Computed values

Task: estimate the r2SCAN result for Co₃Ni₃PtW in P4̄m2.
Answer: lattice parameter along the a axis 3.651 Å, length of lattice vector c 7.121 Å, ρ_calc 12.80 g/cm3, mean nearest-neighbour distance 2.537 Å, minimum first-shell distance around W 2.523 Å and distance from W to its farthest first-shell neighbor 2.581 Å